Calculated properties

* Fe3As (P6_3/mmc): DFT-PBEsol lowest zone-centre optic mode frequency (negative when imaginary) 98.58 cm-1
* CuTi4Al5 (P4/mmm), +2.25% shear strain between [001] and [110]: TASK density of states N(E) averaged over approximately E_F ± 0.2 eV 0.590 states/eV per atom
* VPdPt (Fddd): DFT-PBEsol density of states N(E) averaged over approximately E_F ± 0.4 eV 0.765 states/eV per atom, total energy with respect to the Pmmm-ordered phase -8.527 meV atom⁻¹
* Na4Y2ScInS8 (C2/m), on the lattice of Na4Y2ScInSe8: DFT-PBEsol average electron effective mass 0.27 m₀
* Hf2PtNiSi2 (R3m), on the lattice of Ti2PtNiSi2: B3LYP computed band gap 1.82 eV
* Au3TaS3Te (R3m): MACE-MPA-0 (machine-learned potential) enthalpy of formation -0.32 eV atom⁻¹
* Y3Sc3Al2N8 (R3m): DFT-r2SCAN enthalpy of formation -1.76 eV atom⁻¹
* C7H8S (P2_1): PET-OMAD-S+D3(BJ) (machine-learned potential) (remark: doubtful: it relaxed to a cell whose proportions differ from the given one's by over 8%) atomic volume 9.6 Å³ per atom
* Sr2NiCuAs2 (P-6m2): DFT-HSE06 computed band gap 0.00 eV
* In5N2As2Sb (R3m), +2% uniaxial strain along [0001], other dimensions held: DFT-PBEsol E_strain 3.552 meV atom⁻¹, tension-positive uniaxial stress 2.489 GPa
* Ta2Si3C2Ge3 (R3m): DFT-r2SCAN mass per unit volume 6.961 g/cm3, average nearest-neighbor distance ⟨d_NN⟩ 2.141 angstrom, a 3.296 angstrom, cell length c 52.34 angstrom, average distance from the Ta site to the atoms in its nearest-neighbour shell 2.456 angstrom
* SnPt2Se6 (C2/m), +1% uniaxial strain along [010], other dimensions held: rev-vdW-DF2 (remark: doubtful) average electron effective mass 0.39 m₀
* BeHg3Se2Te2 (Pmm2): DFT-r2SCAN a 4.267 angstrom, cell parameter along the b axis 4.321 angstrom, cell length c 12.59 angstrom, mass per unit volume 7.325 g/cm3, average nearest-neighbor distance ⟨d_NN⟩ 2.615 angstrom
* Hf2CoIn (P4/mmm), spins alternating (100) planes: DFT-PBEsol atomic volume 18.1 Å³ per atom
* KIBr2 (R-3m): PBEsol+D3 atomic volume 44.5 Å³ per atom
* SrCoPdO6 (P-31c): DFT-r2SCAN density of states N(E) averaged over approximately E_F ± 0.4 eV 0.461 states/eV per atom, spin polarization near E_F -85.52 %, largest atomic spin magnetic moment 1.205 Bohr magnetons, total energy with respect to the P312-ordered phase -0.438 meV atom⁻¹
* Cu5Zn4Pb (P4/mmm): DFT-r2SCAN mass per unit volume 9.274 g/cm3, average nearest-neighbor distance ⟨d_NN⟩ 2.585 angstrom, a 3.040 angstrom, cell length c 15.24 angstrom, mean distance d_avg of the 14 nearest atoms from the Pb site 3.117 angstrom
* Hf2ZrCo (Cmc2_1), -0.8% uniaxial strain along [100]: DFT-r2SCAN a 3.171 angstrom, cell parameter along the b axis 10.74 angstrom, cell length c 9.036 angstrom, mass per unit volume 10.94 g/cm3, average nearest-neighbor distance ⟨d_NN⟩ 2.561 angstrom, smallest first-neighbour distance of zirconium 2.556 angstrom
* MgCdHg2S4 (Pmm2), on the lattice of MgCdHg2Se4: B3LYP computed smallest direct gap 1.567 eV
* Sc3AlTe6 (R-3): DFT-HSE06 computed smallest direct gap 1.553 eV
* Mg2CdPbSeTe3 (Pm): DFT-HSE06 average electron effective mass 0.27 m₀
* CdHfN2 (I4_1/amd): DFT (LDA) enthalpy of formation -0.99 eV atom⁻¹
* Cs3K2AgSb2 (R-3m), -3.6% biaxial strain in the (10-10) plane: DFT-PBEsol hole effective mass (harmonic mean over directions) 0.930 m₀, E_strain 12.47 meV atom⁻¹, mean biaxial stress (tension positive) -1.446 GPa
* Sr2Co2In (Immm), spins ferromagnetic: DFT-r2SCAN density of states N(E) averaged over approximately E_F ± 0.4 eV 0.602 states/eV per atom, spin polarization near E_F -26.45 %, largest atomic spin magnetic moment 1.925 Bohr magnetons